{"formula": "Al3LuSe6", "sg": "C2/m, No. 12", "xc": "r2SCAN+rVV10", "net magnetic moment μ [μ_B/atom]": 0.0}
{"formula": "C7Ho3Li5N14", "sg": "C2/m, No. 12", "xc": "r2SCAN+rVV10", "ρ [g cm⁻³]": 3.68, "signed distance to the hull of all other phases (positive above) [meV per atom]": 35}
{"formula": "CrAs2O7", "sg": "P21", "xc": "r2SCANh", "maximum local magnetic moment [μB]": 1.68, "saturation magnetization [T]": 0.17, "energy advantage of parallel spin alignment over the best alternative arrangement [meV per magnetic atom]": 1}
{"formula": "Co2Ge2Sr", "sg": "I4/mmm, No. 139", "xc": "DFT (PBE)", "ρ [g cm⁻³]": 6.56, "signed distance to the hull of all other phases (positive above) [meV per atom]": -85, "energy of cohesion [eV/atom]": 4.24, "total density of states (TDOS) at EF [per eV per atom]": 0.41}